First-principles data

## Al₅Ge in Cmmm, Alᵢ
r2SCAN results
remark: with one Ge atom pushed out of its site
intercalation voltage for one added Al atom: -0.42 V
volume change on inserting one Al atom: 34.0 Å^3

## Zr₃GaC in Cmcm, Alᵢ
r2SCAN results
remark: with one Ga atom pushed out of its site
intercalation voltage for one added Al atom: -0.91 V
volume change on inserting one Al atom: 21.9 Å^3

## Ni2N in P4/mmm, interstitial Al
r2SCAN results
remark: with one Ni atom pushed out of its site
intercalation voltage for one added Al atom: -0.20 V
volume change on inserting one Al atom: 9.8 Å^3

## Ni₃B in Pnma, Alᵢ
r2SCAN results
remark: with one B atom pushed out of its site
intercalation voltage for one added Al atom: -0.40 V
volume change on inserting one Al atom: 16.3 Å^3

## ZnBeGe₂N₄ in I-4, Alᵢ
r2SCAN results
remark: with one Be atom pushed out of its site, may include the filling of a band
intercalation voltage for one added Al atom: -1.49 V

## MoNiP₂ in P6₃/mmc, Alᵢ
r2SCAN results
remark: with one Ni atom pushed out of its site
intercalation voltage for one added Al atom: -0.67 V
volume change on inserting one Al atom: 19.5 Å^3

## In₂Se₂S in I4₁md, Alᵢ
r2SCAN+rVV10 results
remark: may include the filling of a band
intercalation voltage for one added Al atom: 0.05 V

## ordered ZnTe₀.₈Se₀.₂ in P3m1, Alᵢ
r2SCAN+rVV10 results
remark: with one Zn atom pushed out of its site, may include the filling of a band
intercalation voltage for one added Al atom: -0.93 V